Calculated properties

With r²SCAN with HSE06 band edges, we obtain for Ga2AsSb(110) contacted by Sb (remark: this method failed a lab check: a barrier's change between two contacts on one III–V crystal; this method failed a lab check: a barrier's change between two nitrides or other such compounds on Si or Ge) a barrier height Φ_Bn of 0.18 eV and a barrier height Φ_Bp of 0.24 eV.
Calculations on Hf5Sn3 on AlN(000-1) with r²SCAN with HSE06 band edges (remark: this method failed its lab check) yield a barrier height Φ_Bn of 2.49 eV and a barrier height Φ_Bp of 3.12 eV.
Calculations on the interface between Os(0001) and YF3(001) with r²SCAN+rVV10 with HSE06 band edges yield a barrier height Φ_Bn of 4.61 eV.
With r²SCAN+rVV10 with HSE06 band edges, we obtain for a PtTe2 contact to 1L-α-In2Se3 (octahedral In down) (remark: this method failed a lab check: a barrier's change between two contacts, against spectra) a barrier height Φ_Bn of -0.447 eV and a barrier height Φ_Bp of 1.985 eV.